Simulation summary

| Crystal | System | Method | Remark | O 1s binding energy shift without final-state effects, relative to the O average in the defect-free film [eV] | ΔEB(O 1s, initial state) with respect to the same site in the defect-free cell [eV] |
|---|---|---|---|---|---|
| amorphous InGaZnO4 | O atom (bonded to 2 Ga and 1 Zn; 3.01 Å from the defect) at an O vacancy holding two H (charge 0; as two H on metals; the missing O was bonded to 1 In and 2 Ga; nearest metals Ga at 2.0 Å, Ga at 2.0 Å, In at 2.4 Å, Zn at 2.9 Å and Zn at 3.0 Å) | DFT-r2SCAN | not checked against measurements; a learned potential made the glass; with the core hole its sign may differ | 0.47 | 0.26 |